DFT results

Compound, Symmetry, System, Method, Remark, Result
BaIn2Te4, P4/nbm, "(101) surface, 8.1 Å film", vdW-DF3-opt2, doubtful: it includes the strain energy of another functional's geometry, surface energy per unit area 0.5 J/m2
AuAg5Zn6, C2/m, -, HSE06, doubtful: it includes the strain energy of another functional's geometry, E_form -0.1 eV atom⁻¹
AgAlSSe, I2_12_12_1, "aluminum-site magnesium (MgAl), site fraction 1/8", r2SCAN+D3(BJ), "doubtful: the moment doesn't fit the electron count, so bands are partly filled on this k-mesh", net spin magnetic moment per cell 0.545 Bohr magnetons; maximum local spin moment 0.060 Bohr magnetons
CoTi2Si2, P4/mbm, "(100) surface, 11.8 Å film", PET-OMat-S (machine-learned potential), -, surface energy per unit area 2.2 J/m2